Simulation summary

| formula | space group | system | method | substitution energy [eV] |
|---|---|---|---|---|
| ordered Mg0.25Cd0.75S | P21/m | Te dopant on a S site (next to 6 Cd), 1/16 substitution | PBEsol | 1.16 |